DFT results

| Crystal | Case | Theory | Remark | ¹³⁹La isotropic hyperfine coupling constant [MHz] | Axial component T of the ¹³⁹La A-tensor (A∥ = a<sub>iso</sub> + 2T) [MHz] |
|---|---|---|---|---|---|
| hexagonal lanthana | lanthanum-site strontium adjacent to a hydrogen interstitial, charge -1, spin 1/2, about Cs symmetry, nucleus: La with 7 O at 2.32 to 2.81 Å, 4.76 Å from the atom with the most spin | PBEsol on HSE06 geometries | this charge is never the stable one; the isotropic part lacks core polarization | 28.9 | 4.84 |